Crystal; Space group; Functional; Result
Rb₂CdSiO₄; I4̄; DFT (r2SCAN); magnetic moment 0.00 μB/atom
AlSbO₄; R32; r²SCAN+rVV10; average volume per atom 19.8 Å^3/atom